Calculations on Ti(OMe)4 adsorbed on bare Co(0001) (coverage 0.68 per nm², intact) with r2SCAN+rVV10 yield a shortest Ti-Co bond length between adsorbate and surface of 2.29 Å, a shortest O-Co bond length between adsorbate and surface of 2.04 Å, a largest-magnitude change in Ti-O bond length on adsorption (signed) of 0.262 Å and a largest-magnitude change in C-O bond length on adsorption (signed) of 0.032 Å.